Compound  Space group  Case  expt.  Method  Remark  Electron work function [eV]
SrCaNi4As4  C2/m  (010) surface, 6.1 Å film  -  PBEsol  -  3.92
TaN  P63/mmc  (10-10)-oriented surface, 10.2 Å slab  TaN (phase not stated): work function 4.3 eV (film, approximate, gate metal)  PBEsol  -  4.12
Ru2TaTi  P4/mmm  (110)-oriented surface, 4.3 Å slab  -  r²SCAN+rVV10  -  4.47
WMoN  Imma  (110) surface, 4.5 Å film  -  r²SCAN  -  4.16
Mn2CaGe2  I4/mmm  (100)-oriented surface, 5.9 Å slab  -  PBE  -  3.40
TiAl2  -  (001) film, about 12 Å thick  -  PBE  -  4.36
Sb4S3SeTe2  -  Sn_Sb defect (site 3 of 4) in a sheet, 1 of 16 replaced  -  PW91  doubtful  4.83
ZrSi2-type HfSi2  -  (001)-oriented surface, 7.3 Å slab  HfSi2 (Cmcm): work function 4.51 eV (298 K)  PW91  -  4.15